First-principles data

Q: What does DFT (r2SCAN) give for Sr2CuAu4Ga3 (P-4m2)?
A: The bare intraband plasma frequency ħω_p is 5.16 eV, the smallest principal Drude plasma energy ħω_p is 4.32 eV, the lowest-energy plasmon is 10.61 eV, the plasmonic quality factor −ε1/ε2 at 633 nm is 0.76, the solar energy absorption of an opaque layer is 31 % and the luminous transmittance of a 10 nm thick film is 28 %.

Task: estimate the DFT (r2SCAN) result for Ni4Zr (Imma, orthorhombic).
Answer: magnetic moment per atom 0.02 μB per atom

Task: estimate the DFT (r2SCAN) result for In4PdYb (Cmcm, orthorhombic).
Answer: modulus of rigidity (G) 26.8 GPa, modulus of elasticity in tension 70.8 GPa, Poisson coefficient 0.32, theoretical density 8.82 g/cm^3, hydrostatic bulk modulus 65.4 GPa and universal anisotropy index A^U 0.93

Task: estimate the DFT (r2SCAN) result for InRhMg6 (R-3m, rhombohedral).
Answer: avg. Bader charge (Mg) 1.39 e, avg. Bader charge (Rh) -5.25 e and avg. Bader charge (In) -3.08 e